Calculated properties

Formula, Symmetry, Case, Method, Result
NbZr6, R-3, -, HSE06 hybrid DFT, average volume per atom 22.5 Å³ per atom
Ba4SSe3, P4/mmm, lattice parameters set to Sr4SSe3 values, HSE06 hybrid DFT, mean distance to the closest neighbouring atom 3.085 angstrom; average nearest-neighbor distance at the 6-coordinate Ba site 3.107 angstrom